* Ta$_{2}$Ni$_{3}$PdAu$_{2}$ (space group Ibam), Ibam ordering, 50% unlike pairs: DFT-LDA (remark: doubtful: it includes the strain energy of another functional's geometry) energy difference ΔE with respect to the C222 ordered configuration -7.497 meV atom⁻¹